Relaxed structures from a DFT study of the aqueous cleavage of the Si-O bond of Si(CF3)(OH)2-OSiH3 (a cluster model of a low-k film or a silane's monolayer) by HF; 3 further explicit waters

They can include metastable forms and fragments. Learned potentials proposed many of the starting structures.

The reactants' complex (1 C, 4 F, 12 H, 6 O and 2 Si atoms, singlet), relaxed in B3LYP-D4 in a continuum of water:
25
pbc="F F F"
O -1.743 0.747 -0.664
Si -0.28 0.298 -1.172
O 0.901 0.398 -0.06
C 0.102 1.546 -2.592
F 0.188 2.829 -2.147
F -0.842 1.549 -3.572
F 1.285 1.282 -3.209
O -0.226 -1.162 -1.847
Si 0.401 -2.673 -2.083
F -2.631 0.009 1.676
O 1.018 -1.658 1.896
O -0.69 0.089 3.017
O 0.681 2.206 1.918
H -2.114 0.456 0.212
H 0.87 1.117 0.627
H 0.618 -2.862 -3.535
H -0.57 -3.669 -1.578
H 1.683 -2.795 -1.352
H -1.74 0.04 2.315
H 0.612 -2.473 1.561
H 1.116 -1.081 1.11
H -0.092 -0.642 2.692
H -0.22 0.918 2.751
H 1.499 2.522 2.335
H 0.175 3.007 1.702

The products' complex (1 C, 4 F, 12 H, 6 O and 2 Si atoms, singlet), relaxed in B3LYP-D4 in a continuum of water:
25
pbc="F F F"
O -0.212 0.821 1.766
Si 1.163 0.094 1.391
O 1.124 -1.35 0.699
C 2.1 -0.141 3.055
F 1.403 -0.909 3.932
F 2.343 1.036 3.688
F 3.306 -0.744 2.894
O -0.266 0.579 -2.003
Si 1.093 1.164 -2.749
F 2.119 1.081 0.551
O -1.99 1.332 -0.083
O -3.045 -1.239 -0.011
O -0.691 -1.912 -1.114
H -0.921 1.062 1.093
H -2.821 -0.282 0.038
H 0.909 1.19 -4.222
H 1.293 2.547 -2.261
H 2.269 0.321 -2.428
H 0.442 -1.623 0.014
H -1.416 1.231 -0.885
H -0.374 -0.393 -1.831
H -0.69 -2.75 -1.6
H -3.139 -1.524 0.911
H -2.399 2.209 -0.133
H -1.598 -1.8 -0.714

An intermediate (1 C, 4 F, 12 H, 6 O and 2 Si atoms, singlet), relaxed in B3LYP-D4 in a continuum of water:
25
pbc="F F F"
O 0.633 0.43 -1.336
Si 0.753 -0.285 0.183
O -0.62 -1.059 0.817
C 1.39 -1.946 -0.715
F 1.597 -2.993 0.154
F 0.53 -2.452 -1.66
F 2.581 -1.799 -1.373
O 2.149 -0.244 1.076
Si 2.8 0.703 2.258
F 0.184 1.184 0.926
O -1.833 -0.078 -2.602
O -2.825 -0.125 -0.242
O -2.333 2.206 0.681
H 0.458 1.384 -1.321
H -0.643 -2.028 0.786
H 1.93 0.729 3.459
H 3.014 2.089 1.776
H 4.108 0.107 2.619
H -2.537 -0.127 -1.233
H -0.891 0.007 -2.326
H -1.889 -0.919 -3.082
H -2.757 0.853 0.078
H -2.051 -0.576 0.236
H -1.378 2.008 0.803
H -2.369 2.932 0.038

An intermediate (1 C, 4 F, 12 H, 6 O and 2 Si atoms, singlet), relaxed in B3LYP-D4 in a continuum of water:
25
pbc="F F F"
O 0.134 -0.11 1.762
Si 0.116 1.391 1.046
O 1.435 2.174 0.43
C -1.644 2.177 0.706
F -1.619 3.534 0.851
F -2.565 1.725 1.609
F -2.197 1.961 -0.514
O 0.05 0.504 -0.578
Si 1.036 0.731 -1.937
F 0.148 2.212 2.526
O -1.689 -1.224 -0.739
O -0.295 -3.473 -0.616
O 1.673 -2.167 0.721
H 0.123 -0.099 2.731
H 1.845 2.845 0.995
H 0.488 -0.221 -2.929
H 0.906 2.115 -2.43
H 2.435 0.388 -1.621
H 0.487 -3.082 -0.144
H -2.193 -1.155 -1.566
H -0.723 -0.26 -0.667
H 0.045 -3.764 -1.477
H -1.228 -2.116 -0.758
H 1.153 -1.441 1.138
H 2.08 -2.645 1.46
